Simulation summary

formula & system & method & remark & reaction energy of the ligand's uptake [eV] \\
\hline
clean m-ZrO2(-111) & reaction Zr(acnac)2* + Hacnac(g) → Zr(acnac)3* + H* (on O) (acnac = 4-iminopent-2-en-2-olate) at a top Zr atom (originally bonded to 6 O), A = 1.33 nm² per surface cell & HSE06-D3(BJ)//r2SCAN+rVV10 & not checked against measurements; a state may be metastable; crowded by its periodic images; the last uptake includes an O atom's return to its site & -0.63 \\
5-coordinate surface site on α-AlF3(01-12) & reaction Al* + F* + H2O(g) → Al(OH)* + HF(g) at a top Al atom (originally bonded to 5 F), A = 1.92 nm² per surface cell & rev-vdW-DF2//r2SCAN+rVV10 & not checked against measurements & 0.04 \\